Calculated properties

compound & case & theory & remark & result \\
\hline
Si3Ge (P-4m2) with a substitutional Te concentration of 7.5×10²⁰/cm³ (6.25% of Ge lattice sites) & neutral dopants periodically arranged in the ordered alloy, cell fixed to the undoped r2SCAN one, site point group -42m & r2SCAN meta-GGA & not checked against measurements & mean bond distance between the tellurium atom and its first neighbours 2.662 Å; distance of Te from the ideal lattice position 0.00 Å; average nearest-neighbor distance of the replaced atom in the undoped crystal 2.396 Å \\
4H-SiC (P63mc) doped with 3.8×10²⁰ cm⁻³ Te (0.781% of the Si sublattice) & periodic array of neutral dopants, site beside 4 C (hexagonal), at the undoped r2SCAN lattice, site symmetry 3m & r2SCAN meta-GGA & not checked against measurements; another form is close in energy, and other methods may prefer it & mean bond distance between the tellurium atom and its first neighbours 2.135 Å; shortest bond length around Te 2.088 Å; largest distance from Te to a nearest neighbor 2.276 Å; distance of Te from the ideal lattice position 0.37 Å; average nearest-neighbor distance of the replaced atom in the undoped crystal 1.888 Å; direction-averaged linear strain of the lattice at zero stress 0.141 % \\
Te-doped 4H-SiC (P6₃mc, 1.0×10²¹ cm⁻³, 2.08% of Si sites substituted) & periodic array of neutral dopants, site beside 4 C (hexagonal), at the undoped r2SCAN lattice, site symmetry 3m & r2SCAN meta-GGA & not checked against measurements; another form is close in energy, and other methods may prefer it & mean bond distance between the tellurium atom and its first neighbours 2.139 Å; shortest bond length around Te 2.095 Å; largest distance from Te to a nearest neighbor 2.272 Å; distance of Te from the ideal lattice position 0.36 Å; average nearest-neighbor distance of the replaced atom in the undoped crystal 1.888 Å; direction-averaged linear strain of the lattice at zero stress 0.377 % \\
GaN (P63mc) with Te on 1.39% of the N sites (6.1×10²⁰ cm⁻³) & periodic array of neutral dopants, at the undoped r2SCAN lattice, site symmetry 3m & r2SCAN meta-GGA & not checked against measurements & mean bond distance between the tellurium atom and its first neighbours 2.433 Å; shortest bond length around Te 2.428 Å; largest distance from Te to a nearest neighbor 2.450 Å; distance of Te from the ideal lattice position 0.07 Å; average nearest-neighbor distance of the replaced atom in the undoped crystal 1.948 Å \\